[r2SCAN+rVV10] Sr2PtHg (Amm2, #38), species: Cd Ga Ge Sn Tl Zn: energy given off on taking up solid Cd = 0.52 eV per Cd atom, weight gain in the first step of cadmium uptake = 9.8 %, energy given off on taking up solid Ga = 1.23 eV per Ga atom, weight gain in the first step of gallium uptake = 6.1 %, energy liberated on absorbing solid Ge = 1.23 eV per Ge atom, weight gain in the first step of germanium uptake = 12.7 %